Calculated properties

monoclinic Cd3ZnSe3Te (#6), ε_biax = -0.8% in the (010) plane by HSE06 hybrid DFT -> lattice constant a 7.035 Å, lattice constant b 4.383 Å, lattice constant c 7.455 Å, density 5.542 g/cm³, mean distance to the nearest neighbour 2.582 Å, shortest distance from Cd to its first shell of neighbours 2.651 Å
tetragonal RbLiSe (#129) by HSE06 hybrid DFT -> lattice constant a 4.607 Å, lattice constant c 7.524 Å, density 3.564 g/cm³, mean distance to the nearest neighbour 2.922 Å, mean distance from Se to its 4 nearest neighbours 2.670 Å